First-principles data

1. CsAg [#166]: r²SCAN+rVV10 magnetic moment 0.00 μB/atom
2. Tl2U2O7 [#74]: PBEsol magnetic moment 0.00 μB/atom